Zr₅Si₃ (Fmmm, orthorhombic), Ge(Si) center (9-fold site), 1 in 12 by LDA (remark: doubtful: it includes the strain energy of another functional's geometry) → ΔE_sub 0.23 eV
CaZn₃Al (I4mm, tetragonal), In(Zn) center (4-fold site), 1 in 15 by SOGGA (remark: doubtful: it includes the strain energy of another functional's geometry) → ΔE_sub -0.13 eV
BaGa₄O₇ (Pmn2₁, orthorhombic), Pb(Ga) center (site 2 of 2), 1 in 16 by AM05 (remark: doubtful: it includes the strain energy of another functional's geometry) → ΔE_sub 3.56 eV
ReSTe (I4̄m2, tetragonal), Pt(Re) center, 1 in 8 by HSE06 (remark: doubtful: it includes the strain energy of another functional's geometry) → ΔE_sub 1.36 eV